Within r2SCAN, Ti at the coincidence interface of Cu(111) with N-terminated WC-type TaN(0001) (substituting on the most compressed Cu site, one solute atom per 0.66 nm², matched at 4:3 surface cells, rotated by 30°, TaN strained by -0.6% and -0.6%) (remark: not checked against measurements; an idealized interface, with no sites tried inside the TaN; the two sides sheared, so it depends on the coverage) is found to have a segregation energy from a substitutional site in bulk Cu (negative if bound) of -0.46 eV. Within r2SCAN ΔSCF on r2SCAN+rVV10 geometries, a C atom (in C2H6N; bonded to 3 H and N, and to Ru of the surface) of reacted Sn(NMe2)4 (split into C6H18N3Sn (on Al and Ru) and C2H6N (on Al and Ru)) on clean (110) surface of RuAl (coverage 1.00 per nm²) (remark: its lab check passed, but had no case like this; other products may be lower) is found to have a core-level C 1s binding energy (from the Fermi level, calibrated to one measured line) of 285.31 eV.